DFT results

Compound & System & Theory & Remark & Result \\
\hline
low-density amorphous structure of InGaZnO4 at 4.75 grams per cubic centimetre & O atom (bonded to 2 In and 1 Ga; 2.78 Å from the defect) at an O vacancy holding one H (charge -1; as H on metal; the missing O was bonded to 2 Ga and 1 Zn; nearest metals Zn at 1.7 Å, Ga at 1.7 Å, Ga at 2.9 Å, Ga at 3.5 Å and In at 3.8 Å) & r2SCAN & such values missed their lab check; a learned potential made the glass; metals trap two of the electrons, and in HSE06 such forms are almost never as stable as charge +1 & ¹⁷O C_Q 4.73 MHz; EFG asymmetry parameter η 0.50 \\
amorphous Ga2O3 & O atom (bonded to 3 Ga at 1.82 to 1.98 Å) (the lower in coupling of 2 such), defect-free, quenched sample 4 & LAK on r²SCAN geometries & such values missed their lab check; a learned potential made the glass & ¹⁷O C_Q -5.46 MHz \\
a-Ga-Zn-O (cation ratio Ga:Zn = 1:5) & O atom (bonded to 1 Ga and 3 Zn; to 1 Ga and 2 Zn without the defect; 3.92 Å from the defect) at an O vacancy holding two H (charge +2; as one H on metal and a hydroxyl; the missing O was bonded to 4 Zn; nearest metals Zn at 2.1 Å, Zn at 2.2 Å, Zn at 2.3 Å, Zn at 2.8 Å and Zn at 3.7 Å) & r2SCAN & such values missed their lab check; a learned potential made the glass; the sign means little, as η is near 1 & ¹⁷O C_Q -1.80 MHz; EFG asymmetry parameter η 0.93 \\
amorphous mixed oxide of indium, gallium and zinc in the atomic proportions 4:2:3 & O atom (neighbours Zn at 1.94 Å (which has 4 O), Zn at 2.00 Å (5 O), Zn at 2.01 Å (5 O), In at 2.13 Å (5 O); 3.88 Å from the defect) at interstitial H (charge -1; as H on metal; nearest metals In at 1.7 Å, In at 2.1 Å, Zn at 2.9 Å, Ga at 3.0 Å and In at 3.1 Å) & HSE06 on r²SCAN geometries & such values missed their lab check; a learned potential made the glass; usually not the lowest form at this charge & ¹⁷O C_Q -1.99 MHz; EFG asymmetry parameter η 0.80 \\
amorphous mixed oxide of indium, gallium and zinc in the atomic proportions 2:1:1 & O atom (bonded to 3 In and 1 Ga; 3.30 Å from the defect) at interstitial H (charge -1; as a hydroxyl; nearest metals Ga at 2.5 Å, Ga at 2.6 Å, In at 2.7 Å, In at 2.7 Å and In at 2.8 Å) & r2SCAN & such values missed their lab check; a learned potential made the glass; metals trap two of the electrons, and in HSE06 such forms are almost never as stable as charge +1; includes a lasting rearrangement of the glass & ¹⁷O C_Q -3.34 MHz; EFG asymmetry parameter η 0.50 \\
amorphous mixed oxide of indium, gallium and zinc in the atomic proportions 3:1:2 & O atom (bonded to 2 Ga and 1 Zn; 2.32 Å from the defect) at interstitial H (charge -1; as a hydroxyl; nearest metals In at 2.7 Å, In at 2.8 Å, In at 2.8 Å, Ga at 2.9 Å and Zn at 3.3 Å) & LAK on r²SCAN geometries & such values missed their lab check; a learned potential made the glass; it may ionize in a larger cell; metals trap two of the electrons, and in HSE06 such forms are almost never as stable as charge +1 & ¹⁷O C_Q 4.29 MHz \\
amorphous mixed oxide of indium, gallium and zinc in the atomic proportions 4:1:1 & O atom (bonded to 2 In and 2 Zn; 2.93 Å from the defect) at an O vacancy holding one H (charge +1; as H on metal; the missing O was bonded to 3 In and 1 Zn; nearest metals In at 2.0 Å, In at 2.2 Å, Zn at 2.3 Å, In at 2.4 Å and Zn at 3.2 Å) & LAK on r²SCAN geometries & such values missed their lab check; a learned potential made the glass; the sign means little, as η is near 1 & ¹⁷O C_Q -2.43 MHz \\